With r2SCAN, we obtain for Cr4Ru in I4/m, tetragonal a free-carrier plasma frequency of 2.35 eV, a root mean square (RMS) electron velocity on the Fermi surface of 2.24 ×10⁵ m/s, a ρ·λ of 23.4 ×10⁻¹⁶ Ω m², a minimum plasma energy ħω_p of 1.68 eV, a largest principal plasma frequency of 3.31 eV and a resistivity × MFP along the best axis of 11.8 ×10⁻¹⁶ Ω m².
With r2SCAN, we obtain for Y3Al in Pm-3m a free-carrier plasma frequency of 3.00 eV, a root mean square (RMS) electron velocity on the Fermi surface of 3.45 ×10⁵ m/s, a ρ·λ of 20.8 ×10⁻¹⁶ Ω m² and a current spin polarization of 6 %.